At the r2SCAN+rVV10 level, a random mixed crystal of Mo0.65Ru0.35S2 (R3m) shows a mean nearest neighbour distances (Mo–S) of 2.41 Å and a mean nearest neighbour distances (Ru–S) of 2.37 Å. At the r2SCAN+U level, a random mixed crystal of Sr2V0.625Ti0.375O4 (I4/mmm) shows a mean nearest neighbour distances (V–O) of 1.94 Å and a mean nearest neighbour distances (Ti–O) of 1.96 Å. According to r2SCAN, a random mixed crystal of Gd1.75Y0.25Ti2O7 (Fd-3m) has a mean nearest neighbour distances (Gd–O) of 2.43 Å and a mean nearest neighbour distances (Y–O) of 2.41 Å. According to r2SCAN, a random mixed crystal of Ca2Ge0.75Si0.25O4 (Pnma) has a mean nearest neighbour distances (Ge–O) of 1.77 Å and a mean nearest neighbour distances (Si–O) of 1.65 Å. According to r2SCAN, a random alloy of Pb0.5Rh0.5O2 (P42/mnm) has a mean nearest neighbour distances (Pb–O) of 2.16 Å and a mean nearest neighbour distances (Rh–O) of 2.00 Å. At the r2SCAN+rVV10 level, a random mixed crystal of Ge0.933Cd0.067Te (R3m) (remark: The semilocal gap was 0.08 eV narrower at other k-points than at the end members' valleys, so the gap is too wide by about that) shows a mean nearest neighbour distances (Ge–Te) of 3.02 Å and a mean nearest neighbour distances (Cd–Te) of 3.05 Å. According to r2SCAN, a random alloy of Ca0.246Sr0.754O (Fm-3m) has a mean nearest neighbour distances (Ca–O) of 2.48 Å and a mean nearest neighbour distances (Sr–O) of 2.56 Å. At the r2SCAN+rVV10 level, a random alloy of Pt0.65Mo0.35Se2 (P-3m1) shows a mean nearest neighbour distances (Pt–Se) of 2.52 Å and a mean nearest neighbour distances (Mo–Se) of 2.57 Å.